Zr diffusion along the (10-12)[1-210] symmetric tilt grain boundary in hcp Ru by DFT (PBEsol) (remark: the same calculation in r2SCAN missed its lab check) → Zr_Ru–V_Ru pair migration barrier along [1-210] 2.52 eV, Zr_Ru–V_Ru pair migration barrier along [10-1-1] 3.54 eV
sapphire (Al2O3), Re incorporated on the Al sublattice, charge +1, spin 3/2, about C3 symmetry, nucleus: O with 3 Al at 1.86 to 2.01 Å and 1 Re at 1.98 Å, 1.98 Å from the atom with the most spin, mean of 3 alike by PBEsol on HSE06 geometries (remark: the sign means little, as η is near 1) → ¹⁷O NQCC 2.53 MHz
a-Al3O3N, reaction Al-O + HCl → Al-Cl + H-O of one molecule with one Al-O bond, at one 1.76 Å bond picked as typical, with the attacked Al bonded to 2 O and 2 N, and the leaving O to 3 Al at angles of 93° and 137° to the bond, with the molecule beside it, before it reacts by r²SCAN+rVV10 (remark: a learned potential made the glass) → Bader effective charge of the Al being attacked 2.44 e, atoms-in-molecules (AIM) net charge of the leaving oxygen -1.67 e, Bader charge on the Cl atom of the molecule -0.39 e, q_Bader(transferred H) 0.28 e
monoclinic HfO2, Mg incorporated on the Hf sublattice neighboring Y incorporated on the Hf sublattice, spin-1/2 center with charge 0 and roughly C1 symmetry by r²SCAN on HSE06 geometries → total hafnium spin population -0.02 electrons, total magnesium spin population 0.00 electrons, total oxygen spin population 1.02 electrons, total yttrium spin population 0.00 electrons
hydroxylated (101) face of α-cristobalite SiO2 with 4.9 OH nm⁻² present as single silanols, band of the symmetric C-H stretch of CH3 bonded to Si (3 modes per cell) at the reacting site before the step O-SiMe3* + AlCl3 → O-AlCl2* + SiMe3Cl (earlier: SiMe3(NMe2) binds at O-H and loses NMe2 as HNMe2), cell area 1.6 nm² by r²SCAN+rVV10 → average length of the stretching bonds 1.095 angstrom, Cartesian interatomic force constant along the bond 30.0 eV/Å²
bare Cu(110) facet, reaction Ti(NMe2)4 → Ti(NMe2)3* + NMe2* (dissociative adsorption), 1.08 nm² surface cell by r²SCAN+rVV10 (remark: not checked against measurements) → pre-reaction adsorption energy, negative when bound -2.35 eV, reaction energy ΔE, separated reactants → product -2.28 eV, reaction energy at the most stable site found, from separated reactants to product -2.76 eV
the second transition state in the aqueous cleavage of the Si-P bond of Si(OH)3-PH2 (a cluster model of phosphorus-doped silicon) by F⁻, 3 further explicit waters, etchant at 1 mol/L, associative path; at this point: Si-P breaks by ωB97M-V/SMD//B3LYP-D4 → WBI of the Si–P bond to the leaving group 0.31, IAO net charge q(Si) of the central atom 1.87 e, leaving P atom charge (IAO) -0.56 e
H at an O vacancy near the interface of HfO2/SiO2 on Si(001) (structural model 2), 0.8 Å into the amorphous SiO2 from interface 1, the upper (001) face of silicon against SiO2 by HSE06 hybrid DFT (remark: one site in one model; shallow levels aren't counted; the passivant doesn't stay bonded at the defect; its depth differs with its charge) → q(EF = E_VBM), Si 1 e, stable charge state with the Fermi level at the conduction band minimum of Si -1 e
non-crystalline In-Zn oxide of metal composition In:Zn = 1:3, Zn atom (neighbours O at 1.95, 1.95, 2.00 and 2.10 Å; nearest metal Zn at 2.86 Å; 2.65 Å from the defect) at an O vacancy (charge +2; the missing O was bonded to 2 In and 1 Zn; nearest metals In at 2.4 Å, In at 2.4 Å, Zn at 2.7 Å, Zn at 3.0 Å and Zn at 3.4 Å) by HSE06 ΔSCF on r²SCAN geometries (remark: not checked against measurements; a learned potential made the glass; without the cell's charged background, about 0.2 eV higher per unit of positive charge) → Zn 2p core-level shift (CLS) from the mean Zn binding energy in the pristine film 0.17 eV
wurtzite GaN (P63mc), interstitial Ir, charge +2, spin 1/2, about Cs symmetry, nucleus: N with 1 Ir at 1.74 Å and 2 Ga at 1.90 to 2.12 Å, 1.74 Å from the atom with the most spin by HSE06 hybrid DFT (remark: this charge is never the stable one) → ¹⁴N A-tensor eigenvalue of smallest magnitude -5.49 MHz, nitrogen-14 hyperfine interaction tensor eigenvalue with the middle absolute value -5.71 MHz, largest-magnitude principal value of the ¹⁴N hyperfine tensor 44.5 MHz, part of the ¹⁴N hyperfine constant a_iso due to core-electron spin polarization -17.0 MHz
aqueous ZrF3-OZr(OH)3 + H2O2 reaction (Zr–O cleaved, etchant O–O bond preserved, ZrO2 cluster model), extra explicit waters: 3, etchant: 1 M, path: new group binds to the metal first by r²SCAN-D4/SMD//B3LYP-D4 (remark: this method missed its lab check; in ωB97M-V/SMD it lies below a neighboring minimum, so is no barrier from that side; includes the metal's uptake of water; the metal may hold too few waters; forms with a further bridge, which can be much lower, were left out) → ΔG(TS3, H transfer) vs. separated reactants at 25 °C -120.6 kJ mol⁻¹
dissociation of adsorbed CH3CH(CH3)OH into adsorbed CH3CH(CH3)O and H on CO-precovered Ir(111) (7.8 CO per nm²), surface cell area 1.03 nm² by harmonic transition-state theory on r²SCAN+rVV10//rev-vdW-DF2 (remark: the same calculation in rev-vdW-DF2 missed its lab check on clean surfaces' barriers; the layer rearranges into a higher form than its reference, and a lower one may exist; any barrier to entering the layer is left out; may be too fast, as any rise to the separated fragments isn't counted) → log10(reaction probability per collision from the gas) at 300 °C, site blocking by the layer ignored -4.5
amorphous Ga-Zn oxide (Ga:Zn = 1:5), O atom (of a hydroxyl; neighbours Zn at 2.00 Å (which has 4 O), Zn at 2.01 Å (4 O), Zn at 2.04 Å (4 O); H at 0.975 Å; 0.98 Å from the defect) at interstitial H (charge -1; as a hydroxyl; nearest metals Zn at 2.2 Å, Zn at 2.4 Å, Zn at 2.4 Å, Zn at 2.4 Å and Zn at 2.8 Å) by r2SCAN meta-GGA (remark: such values missed their lab check; a learned potential made the glass; it may ionize in a larger cell; metals trap two of the electrons, and in HSE06 such forms are almost never as stable as charge +1; includes a lasting rearrangement of the glass) → electric quadrupole coupling constant C_Q of the O-17 nucleus -5.67 MHz, ηQ 0.09
bare Mo(110), band of the in-plane vibration of H bonded to three Mo (mixed with the up-and-down vibration of H bonded to three Mo; the 3rd highest in wavenumber of 3 such; one mode per cell) at the reacting site after the step SiH2* → SiH* + H* (earlier: SiH4 dissociates at its bond to H, then the fragment gives H to the face), 1.1 nm² cell by DFT (PBEsol) (remark: not checked against measurements; the product may have lower forms) → IIR per cell (E ⊥ surface) 0.4 km/mol
molybdenum interstitial in amorphous Y2O3, charge q = +1, EF − E_VBM = Eg/2, mean of the per-cell minimum-energy sites by PBEsol on r²SCAN geometries (remark: not checked against measurements; a learned potential made the glass; the glass settled further in some cells; this method may prefer other sites) → solution energy relative to bulk Mo 2.59 eV, formation energy with μ_Mo set to the energy of an isolated Mo atom -4.53 eV
clean (100) surface of germanium with p(2×2) ordering of buckled dimers, F atom (bonded to C; one of 3 alike) of intact adsorbed CF3COOH, adsorbed at an areal density of 0.78/nm² by r²SCAN ΔSCF on r²SCAN+rVV10 geometries → F 1s binding energy (referenced to the vacuum level of the adsorbate-free surface, calibrated to one measured line) 692.36 eV
amorphous In2O3, O atom (neighbours In at 2.15 Å (which has 5 O), In at 2.16 Å (6 O), In at 2.25 Å (4 O), In at 2.34 Å (5 O); 2.33 Å from the defect) at an O vacancy (charge 0; the missing O was bonded to 4 In; nearest metals In at 1.7 Å, In at 2.2 Å, In at 2.3 Å, In at 2.6 Å and In at 3.8 Å) by LAK on r²SCAN geometries (remark: such values missed their lab check; a learned potential made the glass; it may ionize in a larger cell; includes a lasting rearrangement of the glass) → electric quadrupole coupling constant C_Q of the O-17 nucleus -2.65 MHz, ηQ 0.19
AlN, Mo incorporated on the Al sublattice, charge -1, spin 2, about C1 symmetry, nucleus: Al with 4 N at 1.86 to 1.91 Å, 3.13 Å from the atom with the most spin by HSE06 hybrid DFT (remark: the isotropic part lacks core polarization) → a_iso(²⁷Al) 5.78 MHz, ²⁷Al dipolar hyperfine coupling b (A∥ = a_iso + 2b) 0.45 MHz
polar-oriented GaN with Si3N4 overlayers, N atom (bonded to 4 Si at 1.82 to 2.02 Å; 4.6 Å from the defect's centre; 5.5 Å into the amorphous Si3N4 from the interface at the N face (000-1) of GaN) at an N vacancy (charge +3; 5.1 Å into the amorphous Si3N4 from the interface at the Ga face (0001) of GaN) in a stack by HSE06 ΔSCF (remark: atoms' shifts narrowly missed their lab check; one small model of the interface; includes a wider rearrangement of the stack; a lower structure may be missing; includes this model's interface dipole) → N 1s XPS chemical shift relative to the average binding energy inside defect-free GaN 2.12 eV
a-InGaZnO (In:Ga:Zn = 2:1:2), O atom (bonded to 3 In and 1 Zn; 2.87 Å from the defect) at interstitial H (charge -1; as a hydroxyl; nearest metals Zn at 2.5 Å, In at 2.8 Å, In at 3.0 Å, In at 3.1 Å and Zn at 3.2 Å) by LAK on r²SCAN geometries (remark: such values missed their lab check; a learned potential made the glass; metals trap two of the electrons, and in HSE06 such forms are almost never as stable as charge +1; the sign means little, as η is near 1) → electric quadrupole coupling constant C_Q of the O-17 nucleus -2.73 MHz
parallel bilayer of H-WTe2 on ZrS2 in AbC AbA stacking, atomic planes listed from the bottom, A/B/C for anions, layers strained to share one in-plane unit cell by DFT-LDA (remark: not checked against measurements; rough, as the gap is nearly or fully closed; a negative gap means that bands overlap) → calculated bandgap 0.0 eV
ordered Hf0.5Zr0.5O2 (Pc, no. 7), Sc incorporated on the Hf sublattice neighboring Ta incorporated on the Hf sublattice, polar orthorhombic phase, Hf and Zr in alternate (001) planes, charge -1, spin 1/2, about C1 symmetry, nucleus: O with 1 Ta at 2.13 Å, 2 Zr at 2.15 to 2.24 Å and 1 Hf at 2.25 Å, 2.13 Å from the atom with the most spin by PBEsol on HSE06 geometries → ¹⁷O Fermi contact term 1.46 MHz, A_dip(¹⁷O) (A∥ = A_iso + 2A_dip) -3.15 MHz, ¹⁷O NQCC 0.92 MHz, local spin population from Voronoi analysis 0.038 electrons
a single Ta adatom on bare TiC(100) by RPBE (remark: the same calculation in r2SCAN+rVV10 missed its lab check on barriers) → Ed (hopping, easiest direction) 1.095 eV
Hg-substituted InAs (F-43m, 3.12% Hg occupancy on the In site, 5.6×10²⁰ cm⁻³), periodically arranged neutral impurities, cell dimensions from r2SCAN+rVV10 for the undoped crystal, no spin-orbit interaction by TASK on r²SCAN geometries (remark: the same calculation in HSE06 missed its lab check) → increase in the optical gap ΔEg,opt 0.270 eV, hole optical effective mass 0.460 m_e, unscreened Drude plasma energy 1.29 eV